Compound  Case  Theory  Average length of the bonds undergoing the stretching vibration [angstrom]
α-cristobalite SiO2(101) with 4.9 single silanols per nm²  band of the O-H stretch of weakly hydrogen-bonded OH bonded to Si (the lower in wavenumber of 2 such; 3 modes per cell) at the reacting site before the step O-SiMe3* + AlCl3 → O-AlCl2* + SiMe3Cl (earlier: SiMe3(NMe2) binds at O-H and loses NMe2 as HNMe2), 1.6 nm² cell  rev-vdW-DF2  0.981